Simulation summary

r2SCAN+rVV10 run on ZrGeSb (space group P4/nmm) finished: blueshift of the highest-frequency Raman-active mode under 1% linear compression = 10.6 cm-1
r²SCAN run on SnY4N3(10-12) surface (space group P63/mmc) finished: work function = 2.90 eV
r2SCAN+rVV10 run on CdBa2Se3 (space group Pnma) finished: net magnetization = 0.00 μB/atom
r2SCAN with independent particles and HSE06's gap, where absorption reaches 1 per μm run on chalcopyrite MgSiAs2 (remark: 0.75 eV above the gap) finished: absorption onset (α = 1 μm⁻¹) = 2.57 eV
phonons alone in r2SCAN, at 300 K run on V5SiC2 (space group Immm) finished: electron λ_mfp (300 K, r2SCAN, any SOC correction applied) = 4.2 nm, electron-phonon resistivity ρ_e-ph at T = 300 K = 31.82 μΩ cm
r2SCAN+rVV10 run on ordered Mg0.5Cd0.5Se(210) surface (space group Pna21) finished: γ_surf = 0.51 J m⁻²
r2SCAN+rVV10 run on In2NiCa(010) surface (space group Cmcm), without spin polarization finished: work function = 2.84 eV
HSE run on B2F4 (space group P21/c) finished: calculated direct band gap = 6.79 eV
TASK run on SnCaN2 (space group Pna21) finished: calculated E_g^dir − E_g (TASK) = 0.00 eV
r²SCAN run on Ta2ZrC3 (space group P-3m1) finished: electrical resistivity due to phonon scattering at 300 K in the direction of highest conductivity, calculated with r²SCAN = 19.35 μΩ cm, ρ_max/ρ_min over crystal directions in r2SCAN = 1.07, Ziman resistivity ρ_e-ph at T = 77 K (r²SCAN) = 2.66 μΩ cm, r2SCAN phonon-limited TCR at 300 K = 0.423 % per K, Drude relaxation time at 300 K (r2SCAN) = 6.1 fs, Drude plasma frequency calculated with r2SCAN = 6.32 eV
r²SCAN run on Ga2MnS4(100) surface (space group I-4) finished: γ_surf = 0.64 J m⁻²
r²SCAN run on LuNiO3 (space group Pnma) finished: density ρ = 9.17 g/cm^3, E_hull (compound itself excluded from the hull) = -26 meV per atom, cohesive energy = 6.00 eV/atom